Simulation summary

Within DD-PBE0 on HSE06 geometries, an O self-interstitial neighboring Cl replacing O in monoclinic zirconium(IV) oxide [P2_1/c] (charge -2, spin 1/2, on the O site with 3 Zr at a mean 2.09 Å, about C1 symmetry, nucleus: Zr with 7 O at 2.05 to 2.21 Å, 3.38 Å from the atom with the most spin) (remark: not checked against measurements) is found to have a C_Q(⁹¹Zr) of -28.3 MHz.